Computed values

At the PET-OMat-S (machine-learned potential) level, the (010) surface of Cd2Zn3S4Se (Imm2) (7.9 Å film) shows a surface energy of 0.3 J/m2.
At the HSE06 level, a (001) film of CeTeCl (about 8 Å thick, with O for the outermost Te) shows a largest spin moment on one atom of 0.998 μB.
At the LDA level, the neutral In_Sb defect (site 1 of 2) in In4Sb3Se (#121) (pure-element reservoirs, 32-atom supercell) (remark: doubtful: it includes the strain energy of another functional's geometry) shows a formation energy of -0.1 eV.
According to r2SCAN, Br substituting for N in WC-type MoN (P-6m2) (3.7% Br) has a lattice constant a of 2.886 Å, a lattice constant c of 2.870 Å, a mean distance from the doped site to its 6 nearest neighbours of 2.431 Å and a change in volume per atom of 2.793 %.
According to PBEsol, a vanadium atom occupying a molybdenum lattice site in Nb-Mo compound Nb3Mo (#225) (1 out of 8) has a density of states within about 0.4 eV of the Fermi level of 1.123 states/eV per atom.
At the PBEsol level, the Pd-Pt-Cu compound Pd5PtCu4 (#10) shows a density of 12.11 g/cm³, a mean distance to the nearest neighbour of 2.569 Å, a lattice constant a of 4.656 Å, a lattice constant b of 2.693 Å, a lattice constant c of 10.84 Å and a β of the conventional cell of 98.19 °.
At the PBEsol level, the (110) surface of TiNb2Mo (Fm-3m) (11.3 Å film) shows a surface energy of 2.4 J/m2.
At the HSE12 level, zirconium tin oxide (ZrSn3O8) (#121) (remark: doubtful: it includes the strain energy of another functional's geometry) shows an energy of mixing from ZrO2 and SnO2 in the P42/nmc structure of -7.258 meV/atom.
At the GAM level, the Sb_P defect (8-fold site) in lanthanum scandium rhodium phosphide (La2ScRh4P3) (#115) (1 out of 12) shows a density of states within about 0.4 eV of the Fermi level of 0.686 states/eV per atom.
According to PBEsol, the Mg_Ag defect (next to 12 Ag) in Au-Ag compound AuAg7 (#225) (1 out of 28) has a substitution energy of -0.7 eV.
At the HSE06 level, Ge substituting for Al in AlSnO3 (P-31m) (1 in 6) (remark: doubtful: it includes the strain energy of another functional's geometry) shows a substitution energy of 5.0 eV.
According to BEEF-vdW, CrLiGe2O6 (#15) (remark: doubtful: it includes the strain energy of another functional's geometry) has a formation energy of -1.8 eV/atom.
According to HSE06, the Zr-Pd-Cu compound ZrPd2Cu (#59) has a computed band gap of 0.0 eV.
At the r2SCAN level, a neutral Ti vacancy in Zr2TiC3 (I4/mmm) (30-atom cell) shows a density of states within about 0.4 eV of the Fermi level of 0.280 states/eV per atom.
At the r2SCAN+D3(BJ)-ATM level, NaGeP (#156) shows a computed widest gap near the Fermi level of 0.888 eV and a computed gap between filled and empty levels of 0.888 eV.
At the HSE06 level, the neutral V_Au defect in Nb-Ni-Au compound Nb6NiAu (#200) (pure-element reservoirs, 32-atom supercell) (remark: doubtful: it includes the strain energy of another functional's geometry) shows a formation energy of 3.6 eV.